formula & space group & functional & powder d$_{eff}$ [pm/V] & maximum second-order NLO coefficient d for co-polarized fundamental and SH waves [pm/V] & Miller's delta [pm/V] \\
\hline
Ba$_4$S$_5$Sn & No. 79 & r2SCAN & 5.15 & 6.61 & 0.065 \\